Simulation summary

With DFT (r2SCAN), we obtain for an In atom (neighbours O at 2.05, 2.05, 2.16, 2.19, 2.20 and 2.56 Å; nearest metal Ga at 3.02 Å; 4.53 Å from the defect) at an O vacancy (charge +1; the missing O was bonded to 2 Ga; nearest metals Ga at 1.9 Å, Ga at 2.4 Å, Zn at 2.7 Å, Ga at 2.9 Å and Zn at 3.0 Å) in a-In–Ga–Zn–O with cation ratio In:Ga:Zn = 1:4:1 (remark: not checked against measurements; a learned potential made the glass; this method's Ga and In couplings were 30 to 70% too small in two measured radicals; the isotropic part lacks core polarization; this form is never the stable one in HSE06) an isotropic hyperfine constant A_iso of ¹¹⁵In of 111 MHz, a ¹¹⁵In hyperfine coupling tensor principal component (smallest in magnitude) of 110 MHz, an intermediate-magnitude principal value of the ¹¹⁵In hyperfine tensor of 110 MHz and a ¹¹⁵In A-tensor principal value (largest by absolute value) of 113 MHz.

Calculations on an In atom (neighbours O at 2.08, 2.10, 2.11, 2.11 and 2.32 Å; nearest metal Ga at 3.02 Å; 2.17 Å from the defect) at an O vacancy (charge +1; the missing O was bonded to 4 In; nearest metals In at 2.2 Å, In at 2.3 Å, In at 2.3 Å, Ga at 3.3 Å and Ga at 3.6 Å) in amorphous In-Ga mixed oxide with a molar In-to-Ga ratio of 1:2 with LAK on r2SCAN geometries (remark: not checked against measurements; a learned potential made the glass; it may ionize in a larger cell; the isotropic part lacks core polarization; this form is never the stable one in HSE06) yield an isotropic hyperfine constant A_iso of ¹¹⁵In of 309 MHz, a ¹¹⁵In hyperfine coupling tensor principal component (smallest in magnitude) of 301 MHz, an intermediate-magnitude principal value of the ¹¹⁵In hyperfine tensor of 304 MHz and a ¹¹⁵In A-tensor principal value (largest by absolute value) of 321 MHz.

With LAK on r2SCAN geometries, we obtain for an In atom (neighbours O at 2.12, 2.14, 2.18, 2.19, 2.20 and 2.28 Å; nearest metal In at 3.13 Å; 2.72 Å from the defect) at interstitial H (charge 0; as H on metal; nearest metals Zn at 1.7 Å, In at 2.7 Å, In at 2.7 Å, In at 2.8 Å and In at 3.0 Å) in a-In–Ga–Zn–O with cation ratio In:Ga:Zn = 4:1:1 (remark: a learned potential made the glass; the isotropic part lacks core polarization; this form is never the stable one in HSE06) an isotropic hyperfine constant A_iso of ¹¹⁵In of -68.7 MHz, a ¹¹⁵In hyperfine coupling tensor principal component (smallest in magnitude) of -66.2 MHz, an intermediate-magnitude principal value of the ¹¹⁵In hyperfine tensor of -67.8 MHz and a ¹¹⁵In A-tensor principal value (largest by absolute value) of -72.1 MHz.

With DFT (r2SCAN), we obtain for an In atom (neighbours O at 2.10, 2.17, 2.20, 2.20 and 2.48 Å; nearest metal Ga at 2.93 Å; 1.89 Å from the defect) at an O vacancy (charge +1; the missing O was bonded to 2 In and 1 Ga; nearest metals Ga at 1.7 Å, In at 1.9 Å, In at 2.4 Å, Zn at 3.2 Å and Zn at 3.3 Å) in InGaZnO4 quenched into the amorphous state at 3 K ps⁻¹ (remark: not checked against measurements; a learned potential made the glass; this method's Ga and In couplings were 30 to 70% too small in two measured radicals; the isotropic part lacks core polarization; this form is never the stable one in HSE06) an isotropic hyperfine constant A_iso of ¹¹⁵In of 1035 MHz, a ¹¹⁵In hyperfine coupling tensor principal component (smallest in magnitude) of 976 MHz, an intermediate-magnitude principal value of the ¹¹⁵In hyperfine tensor of 982 MHz and a ¹¹⁵In A-tensor principal value (largest by absolute value) of 1147 MHz.

Calculations on the metal with the most spin at an O vacancy holding one H (charge 0; with one electron trapped on metals) in amorphous In-Zn mixed oxide with a molar In-to-Zn ratio of 1:2 with LAK on r2SCAN geometries (remark: not checked against measurements; a learned potential made the glass; the isotropic part lacks core polarization; such forms are almost never the stable ones; some sites may ionize in a larger cell) yield an isotropic ¹¹⁵In hyperfine coupling (mean over 4 sites where that is In) of 2931 MHz, an A_iso(¹¹⁵In) (min. of 4 sites where that metal is In) of 1737 MHz, a maximum isotropic ¹¹⁵In hyperfine coupling constant among 4 sites where that atom is In of 5873 MHz and a scatter (1σ) of the isotropic ¹¹⁵In hyperfine coupling (over 4 sites where that is In) of 1978 MHz.

With HSE06 on r2SCAN geometries, we obtain for an In atom (neighbours O at 2.04, 2.07, 2.11 and 2.14 Å; nearest metal Ga at 3.26 Å; 2.46 Å from the defect) at an O vacancy (charge +1; the missing O was bonded to 3 In and 1 Ga; nearest metals Ga at 1.9 Å, In at 2.3 Å, In at 2.5 Å, In at 2.8 Å and In at 3.5 Å) in a-In–Ga–Zn–O with cation ratio In:Ga:Zn = 10:1:1 (remark: not checked against measurements; a learned potential made the glass; this method's Ga and In couplings were 30 to 70% too small in two measured radicals; the isotropic part lacks core polarization; this form is never the stable one in HSE06) an isotropic hyperfine constant A_iso of ¹¹⁵In of 154 MHz, a ¹¹⁵In hyperfine coupling tensor principal component (smallest in magnitude) of 142 MHz, an intermediate-magnitude principal value of the ¹¹⁵In hyperfine tensor of 144 MHz and a ¹¹⁵In A-tensor principal value (largest by absolute value) of 176 MHz.

Calculations on an In atom (neighbours O at 2.08, 2.10, 2.11 and 2.13 Å; nearest metal Zn at 3.02 Å; 4.91 Å from the defect) at an O vacancy (charge +1; the missing O was bonded to 2 In and 2 Zn; nearest metals In at 1.9 Å, Zn at 2.2 Å, In at 2.3 Å, Zn at 2.6 Å and In at 3.4 Å) in a-In–Ga–Zn–O with cation ratio In:Ga:Zn = 4:2:3 with HSE06 on r2SCAN geometries (remark: not checked against measurements; a learned potential made the glass; this method's Ga and In couplings were 30 to 70% too small in two measured radicals; the isotropic part lacks core polarization; this form is never the stable one in HSE06) yield an isotropic hyperfine constant A_iso of ¹¹⁵In of 35.4 MHz, a ¹¹⁵In hyperfine coupling tensor principal component (smallest in magnitude) of 34.5 MHz, an intermediate-magnitude principal value of the ¹¹⁵In hyperfine tensor of 34.6 MHz and a ¹¹⁵In A-tensor principal value (largest by absolute value) of 37.1 MHz.

With HSE06 on r2SCAN geometries, we obtain for an In atom (neighbours O at 2.05, 2.09, 2.14 and 2.21 Å; nearest metal In at 3.06 Å; 2.27 Å from the defect) at an O vacancy (charge +1; the missing O was bonded to 2 In and 2 Zn; nearest metals Zn at 2.0 Å, In at 2.1 Å, In at 2.3 Å, Zn at 2.5 Å and In at 3.2 Å) in a-In–Ga–Zn–O with cation ratio In:Ga:Zn = 1:1:2 (remark: not checked against measurements; a learned potential made the glass; this method's Ga and In couplings were 30 to 70% too small in two measured radicals; the isotropic part lacks core polarization; this form is never the stable one in HSE06) an isotropic hyperfine constant A_iso of ¹¹⁵In of 764 MHz, a ¹¹⁵In hyperfine coupling tensor principal component (smallest in magnitude) of 744 MHz, an intermediate-magnitude principal value of the ¹¹⁵In hyperfine tensor of 750 MHz and a ¹¹⁵In A-tensor principal value (largest by absolute value) of 799 MHz.